| formula | case | theory | d_avg(Au–OH₂) [Å] | ⟨nHB⟩ donated to outer-shell waters | average number of H-bonds accepted from outer-shell waters |
|---|---|---|---|---|---|
| [Au(H2O)4]³⁺ in aqueous solution | square-planar geometry, singlet state | B3LYP-D4/C-PCM with 12 explicit outer waters | 2.001 | 8 | 0.7 |